{"compound": "Br8 Cs3 Cu2 Li1", "space_group": "C2/m, No. 12", "method": "r²SCAN+U+rVV10", "principal EFG component V_zz at the Li site [×10²¹ V/m²]": 0.013, "lithium electric field gradient (EFG) asymmetry parameter": 0.95, "magnitude of the Li quadrupole coupling constant [MHz]": 0.013, "highest pure quadrupole resonance frequency of lithium [MHz]": 0.007, "principal EFG component V_zz at the Cu site [×10²¹ V/m²]": -14.0, "copper electric field gradient (EFG) asymmetry parameter": 0.76}
{"compound": "Ti2Au6Zn", "space_group": "C2/m", "method": "r²SCAN", "principal EFG component V_zz at the Ti site [×10²¹ V/m²]": -1.59, "titanium electric field gradient (EFG) asymmetry parameter": 0.79, "magnitude of the Ti quadrupole coupling constant [MHz]": 9.53, "highest pure quadrupole resonance frequency of titanium [MHz]": 1.90, "principal EFG component V_zz at the Zn site [×10²¹ V/m²]": 0.91, "zinc electric field gradient (EFG) asymmetry parameter": 0.81}